Task: estimate the RPBE on r²SCAN geometries result for Cu diffusing by the vacancy mechanism in TiSi (space group No. 62) (on Si's site, paired with a vacancy of Si, axes b < c < a) (remark: not checked against measurements; an upper bound; activation energies built on it missed their lab check).
Answer: migration barrier (along [010]) 2.73 eV and upper bound on the migration barrier (in all three dimensions) 2.74 eV

Task: estimate the ωB97X-D3(BJ) result for the gas-phase protolysis HfCl4 + CH3C(O)OH → Hf(CH3C(O)O)Cl3 + HCl.
Answer: reaction entropy at 298 K and 1 bar -6.6 J/(mol K) and zero-point contribution to the reaction enthalpy -12.7 kJ/mol

Q: What does rev-vdW-DF2 on r²SCAN+rVV10 geometries give for the reaction Si-CH3 + CH3OH → Si-OCH3 + CH4 of one molecule with one Si-CH3 bond in a-SiC:H (42 at.% H, Si40C44H60) (at one 1.85 Å bond picked for a low transition state, with the attacked Si bonded to 4 C, and the leaving C to 3 H and 1 Si at angles of 105°, 111° and 116° to the bond) (remark: the same calculation in r2SCAN+rVV10 missed its lab check on reaction energies; the glass is a bond-switching model)?
A: The reaction energy (from the free gas and the empty glass, with the by-product removed to the gas, negative if favourable) is -1.19 eV.

Q: What does r2SCAN give for interstitial Fe diffusion in Si2N2O (space group No. 36) (path: the lowest for long-range travel along one line, charge +2) (remark: the supercell may bias an open shell's anisotropy; not checked against measurements)?
A: The slope of the migration barrier with tensile biaxial strain in the (001) plane is -148 meV/% and the slope of the migration barrier with tensile strain under uniaxial stress along [100] is 15 meV/%.

Q: What does B3LYP-D4/C-PCM give for the second transition state in the aqueous cleavage of the Si-Si bond of Si(OH)3-Si(SiH3)2GeH3 (a cluster model of SiGe) by F⁻ (3 further explicit waters, etchant at 1 mol/L, associative path; at this point: Si-Si breaks)?
A: The Si-Si distance (bond to the leaving group) is 2.928 Å and the magnitude of the imaginary frequency is 38 cm-1.

Q: What does CCSD(T) with a fixed core hole on r²SCAN+rVV10 geometries give for a C atom (bonded to H, N and 2 C) of gaseous isopropylamine (iPrNH2) (isolated molecule)?
A: The core-level C 1s binding-energy shift (relative to C bonded to 4 H in gaseous CH4) is 0.55 eV.

Task: estimate the LAK on r²SCAN geometries result for an O atom (bonded to 3 Ga; 3.80 Å from the defect) at interstitial H (charge +1; as a hydroxyl; nearest metals Ga at 2.4 Å, Ga at 2.5 Å, Ga at 2.8 Å, Ga at 3.0 Å and Ga at 3.1 Å) in Ga2O3 in the amorphous state (remark: such values missed their lab check; a learned potential made the glass; includes a lasting rearrangement of the glass).
Answer: quadrupole coupling C_Q of ¹⁷O 5.29 MHz

Q: What does DD-PBE0 on HSE06 geometries give for As on N's site next to Fe on Ga's site in wurtzite GaN (space group P63mc) (charge +1, spin 2, about C3v symmetry, nucleus: Ga with 4 N at 1.94 to 1.95 Å, 3.25 Å from the atom with the most spin, mean of 6 alike) (remark: may be spin-contaminated; the isotropic part lacks core polarization)?
A: The isotropic ⁶⁹Ga hyperfine coupling a is 11.1 MHz and the axial ⁶⁹Ga hyperfine coupling b (A∥ = a + 2b) is 1.52 MHz.

Q: What does r2SCAN give for the 14 O atoms (those within 4 Å of the defect) at an O vacancy with one H 2.2 Å away (charge -1; as H on metal; the missing O was bonded to 2 In and 1 Ga; the metals nearest to the vacant site are In at 1.4 Å, In at 1.9 Å, Ga at 2.9 Å, Zn at 3.0 Å and Ga at 3.1 Å) in a-InGaZnO4 (low density, 5.53 g/cc) (remark: not checked against measurements; a learned potential made the glass; it may ionize in a larger cell; metals trap two of the electrons, and in HSE06 such forms are almost never as stable as charge +1; without the cell's charged background, about 0.2 eV higher per unit of positive charge)?
A: The mean initial-state O 1s binding-energy shift (relative to the same atoms without the defect) is -0.22 eV.

Q: What does r2SCAN give for a Pt atom occupying a Ti lattice site in tetragonal SrTiO3 (space group No. 140) (charge 0)?
A: The Bader charge of O (mean over 6 atoms 2.0 Å from the defect's centre) is -1.18 e, the Bader charge of Sr (mean over 8 atoms 3.4 Å from the defect's centre) is 1.63 e and the Bader charge of Ti (one atom 3.9 Å from the defect's centre) is 2.29 e.

Task: estimate the HSE06 result for N_O + F near the interface of amorphous HfO2 on amorphous In2O3 (2.3 Å into the amorphous In2O3 from interface 1) (remark: one site in one model; includes a wider rearrangement of the stack; not checked against measurements).
Answer: binding energy (positive if bound) relative to a free F atom (charge +4 before and after) 4.96 eV, binding energy (positive if bound) relative to a free F atom (charge +3 before and after) 5.54 eV and binding energy (positive if bound) relative to a free F atom (Fermi level at the CBM of amorphous In2O3) 5.04 eV

Q: What does harmonic transition-state theory on rev-vdW-DF2 give for SiIN(CH3)2* → N(CH3)2* + SiI* on HfSi(210) (Si-term., b < c < a) (remark: this method missed its lab check on barriers)?
A: The log10 of the forward rate constant in s⁻¹ (200 °C) is 4.8, the log10 of the forward rate constant in s⁻¹ (300 °C) is 6.3, the log10 of the forward rate constant in s⁻¹ (400 °C) is 7.4 and the log10 of the backward rate constant in s⁻¹ (300 °C, per site at unit coverages) is 9.2.

Q: What does r²SCAN on r²SCAN+rVV10 geometries give for one HF molecule in normal-density amorphous SiO2 generated by bond switching (at one cell's lowest site, centred 2.7 Å from the nearest atom of the undisturbed glass, closest contact H to O 1.76 Å) (remark: not checked against measurements; the glass is a bond-switching model)?
A: The solution energy (from the free gas, negative if bound) is -0.39 eV.

Task: estimate the r²SCAN ΔSCF on HSE06 geometries result for an O atom (bonded to 1 O at 1.46 Å and 2 Al at 1.87 to 1.90 Å; bonded to the added O; 3.4 Å into the amorphous Al2O3 from the interface) at interstitial O (charge 0; 2.9 Å into the amorphous Al2O3 from the interface) in a stack of a-Al2O3 on a-InGa3Zn2O8 (remark: atoms' shifts narrowly missed their lab check; one small model of the interface; includes a wider rearrangement of the stack; a final state kept from drawing electrons into an empty level).
Answer: core-level O 1s binding-energy shift (relative to the mean line inside the amorphous Al2O3 without the defect) 2.03 eV

Task: estimate the LAK ΔSCF on r²SCAN geometries result for an In atom (with a share of the trapped electrons; neighbours O at 2.04, 2.13, 2.16 and 2.38 Å; nearest metal In at 2.83 Å; 2.45 Å from the defect) at interstitial H (charge -1; as a hydroxyl; nearest metals In at 2.4 Å, Zn at 2.5 Å, In at 2.7 Å, In at 2.9 Å and In at 2.9 Å) in In-Zn-O in the amorphous phase (In:Zn at. ratio 5:1) (remark: not checked against measurements; a learned potential made the glass; it may ionize in a larger cell; metals trap two of the electrons, and in HSE06 such forms are almost never as stable as charge +1; without the cell's charged background, about 0.2 eV higher per unit of positive charge).
Answer: core-level In 3d binding-energy shift (relative to its element's mean in the defect-free film) -0.55 eV

Task: estimate the HSE06 on r²SCAN geometries result for Ta on Si's site at the C core of the Lomer edge dislocation in SiC (space group F-43m) (Burgers vector 1/2⟨110⟩, line along ⟨110⟩, glide plane (001), core structure: 5/7 ring, one defect per 12.3 Å of line) (remark: the same calculation in r2SCAN missed its lab check in Si; the crystal between the cell's cores is strongly sheared).
Answer: binding energy to the dislocation (positive if they attract, Fermi level 0.34 eV above the valence band) 1.36 eV and binding energy to the dislocation (positive if they attract, Fermi level 2.18 eV above the valence band) 1.62 eV